First-principles data

| compound | symmetry | theory | softest optical mode frequency at q = 0 (negative if unstable) [1/cm] |
|---|---|---|---|
| CGe9Si2 | P3m1 | PBEsol | 43.29 |